Computed values

r²SCAN predicts that the (211) Al2Ni6Zr3 surface (Im-3m) (without spin polarization) has an E_surf of 2.30 J m-2.

r²SCAN gives the (105) alpha-ThSi2-type LaSi2 surface a WF of 3.60 eV.